Computed values

scalar-relativistic r2SCAN gives a neutral He atom interacting with a neutral Cl atom in vacuum (lowest of the calculated electronic states) a highest occupied orbital eigenvalue εH at 0.6 Å of -3.21 eV, a highest occupied orbital eigenvalue εH at 0.7 Å of -2.97 eV, a highest occupied orbital eigenvalue εH at 0.8 Å of -2.72 eV, a highest occupied orbital eigenvalue εH at 0.9 Å of -2.23 eV, a highest occupied orbital eigenvalue εH at 1 Å of -2.38 eV and a highest occupied orbital eigenvalue εH at 1.1 Å of -3.42 eV. CCSD(T)//PBE0-D3(BJ) predicts that the gas-phase reaction RhCp(CO)2 + H2 → RhH(CO)2 + CpH (remark: not checked against measurements) has a molar enthalpy of reaction, Δ_rH_m, at 298 K of 188.2 kJ/mol. r2SCAN+rVV10 predicts that a 3-atom Ti cluster on Ru(0001), with a full layer of H in fcc hollows (lowest form found, including any reaction with the surface) (remark: it reacts with the surface, and a lower structure may well be missing) has a d_min(Ti-Ti) in the cluster of 2.85 Å, a minimum distance to surface H atoms of 1.89 Å, a net atomic charge summed over the cluster, Bader method of 4.41 e, a total Hirshfeld spin moment of the cluster of 0.0 Bohr magnetons and an E_adh, frozen free-cluster reference (positive = bound) of 14.03 eV. r2SCAN + T-matrix and Boltzmann transport gives Sb incorporated on the Ga sublattice in corundum-type Ga₂O₃ (1E20 defects/cc, defect charge +2, free-carrier scattering off) (remark: this method missed its lab check on dopants that give free carriers; the defect's scattering is probably a little low) a ⟨τph-def⁻¹⟩ at 1.5 THz of 0.58 ns⁻¹, a ⟨τph-def⁻¹⟩ at 2 THz of 2.2 ns⁻¹, a ⟨τph-def⁻¹⟩ at 3 THz of 19 ns⁻¹, a ⟨τph-def⁻¹⟩ at 4 THz of 65 ns⁻¹, a ⟨τph-def⁻¹⟩ at 6 THz of 47 ns⁻¹ and a ⟨τph-def⁻¹⟩ at 8 THz of 98 ns⁻¹. HSE06 gives Mo on Li's site in ferroelectric LiNbO3 (space group R3c) (remark: an unsure finite-size correction; a charge may not be stable) an emission FWHM at room temperature for hole capture in charge state +4 of 0.79 eV. r2SCAN+rVV10 with HSE06 band edges predicts that Pb incorporated on the Mo sublattice in 2H-MoS₂ (space group P6₃/mmc, no. 194) (remark: such peaks were too low in GaN) has an emission peak energy for radiative hole capture in charge state -2 of 0.93 eV. harmonic transition-state theory on r2SCAN+rVV10//rev-vdW-DF2 predicts that the reaction Ti(N(CH3)2)(NH3)(Cp)* → Ti(NH3)(Cp)* + N(CH3)2* on N/Ti-terminated TiN(100) (remark: the same calculation in rev-vdW-DF2 missed its lab check on barriers; a lower path, on which other bonds change too, may exist) has a lg(k_fwd/s⁻¹) at 200 °C of -1.8, a lg(k_fwd/s⁻¹) at 300 °C of 0.8, a lg(k_fwd/s⁻¹) at 400 °C of 2.6 and a log10 of the backward rate constant in site⁻¹ s⁻¹ at 300 °C and unit coverages of 7.7. harmonic transition-state theory on optB88-vdW//rev-vdW-DF2 gives dissociation of adsorbed O₂ into 2 adsorbed O atoms on Al/Co-terminated CoAl(110) (remark: the same calculation in rev-vdW-DF2 missed its lab check on barriers; it probably has a faster way to split) a lg(k_fwd/s⁻¹) at 200 °C of 13.0, a lg(k_fwd/s⁻¹) at 300 °C of 13.1, a lg(k_fwd/s⁻¹) at 400 °C of 13.1, a log10 of the backward rate constant in site⁻¹ s⁻¹ at 300 °C and unit coverages of -23.8 and a log10 of the fraction of gas-phase collisions with the surface that lead to reaction at 300 °C of 0.0. r2SCAN gives a Zn atom (bonded to 4 O; 2.96 Å from the defect) at interstitial H (charge +1; as a hydroxyl; nearest metals Zn at 2.5 Å, Ga at 2.7 Å, In at 2.8 Å, Zn at 2.9 Å and Zn at 3.0 Å) in amorphous InGaZnO4 of low density (5.53 g/cm³) (remark: not checked against measurements; a learned potential made the glass; without the cell's charged background, about 0.2 eV higher per unit of positive charge; with the core hole its sign may differ) a Zn 1s binding energy shift without final-state effects, relative to the Zn average in the defect-free film of 0.27 eV and an initial-state chemical shift of the Zn 1s XPS binding energy from the same atom's defect-free value of 0.01 eV. r2SCAN-D4//ωB97X-D3(BJ) predicts that the gas-phase dissociative ionization e⁻ + Fe(CO)(NO) → Fe(CO) + NO⁺ + 2 e⁻ (remark: not checked against measurements; the double hybrid and the other functionals disagree; a ground state's spin is unsure) has a minimum energy thermochemically required for the reaction at 0 K of 12.38 eV. a collision-limit estimate on r2SCAN-D4//PBE0-D3(BJ) with Lindemann falloff gives the gas-phase reaction CH3C(NH)NH2 → NH2CNH + CH3 (remark: not checked against measurements) an upper bound on the rate constant as log10(k/s⁻¹), 300 °C, 100 Pa N₂ of -12.6. r2SCAN gives the 90 O atoms in amorphous InGaZnO_x (In/Ga/Zn molar ratio 5/1/6) (melt-quench model no. 2, without defects) (remark: such values missed their lab check; a learned potential made the glass) a mean abs(C_Q) of O-17 over all sites of 2.65 MHz, an average absolute nuclear quadrupole coupling constant (C_Q) of ¹⁷O for the 21 sites with 3-fold metal coordination of 3.71 MHz and an average absolute nuclear quadrupole coupling constant (C_Q) of ¹⁷O for the 69 sites with 4-fold metal coordination of 2.33 MHz.